CH₂F₂ on α-cristobalite SiO₂(101) with 4.9 single silanols per nm², molecular adsorption, coverage 0.61 nm⁻² by HSE06-D3//r2SCAN+rVV10 (remark: the same calculation in r2SCAN+rVV10 missed its lab check) → adsorption energy (negative if bound) -0.32 eV